Q: What does DFT-r2SCAN give for AgCuHgSnTe4 (I-4)?
A: The shear modulus of elasticity is 17 GPa and the Young's modulus of elasticity is 44 GPa.

Task: estimate the r2SCAN+rVV10 result for CaGe₂Cl₆ (#14).
Answer: shear modulus of elasticity 8 GPa and Young's modulus of elasticity 21 GPa

Task: estimate the DFT-r2SCAN result for HfNb₂Tc (#71).
Answer: shear modulus of elasticity 79 GPa and Young's modulus of elasticity 207 GPa

Task: estimate the DFT-r2SCAN result for Mn₂Si (#62).
Answer: shear modulus of elasticity 74 GPa and Young's modulus of elasticity 189 GPa

Task: estimate the DFT-r2SCAN result for Mn9Co8CuAl18 (C2/m).
Answer: shear modulus of elasticity 88 GPa and Young's modulus of elasticity 207 GPa

Q: What does DFT-r2SCAN give for UHfN₂ (#141)?
A: The shear modulus of elasticity is 120 GPa and the Young's modulus of elasticity is 306 GPa.

Task: estimate the DFT-r2SCAN result for Y12Cu5In (Immm).
Answer: shear modulus of elasticity 26 GPa and Young's modulus of elasticity 68 GPa

Task: estimate the DFT-r2SCAN result for LaCoSb₂ (#129).
Answer: shear modulus of elasticity 37 GPa and Young's modulus of elasticity 94 GPa